Calculated properties

r2SCAN meta-GGA gives an interstitial La impurity in hydrogenated silicon carbonitride dielectric (amorphous SiCN:H, [H] = 39 at.%) (charge state +1, averaged over cells) (remark: the glass is a bond-switching model) a strain energy of the glass (at the transition state of migration) of 6.08 eV.